First-principles data

ReOBr₄ in I4/m by r2SCAN+rVV10 -> intensity reflection coefficient at 450 nm 28 %, intensity reflection coefficient at 550 nm 47 %, intensity reflection coefficient at 633 nm 46 %, intensity reflection coefficient at 650 nm 45 %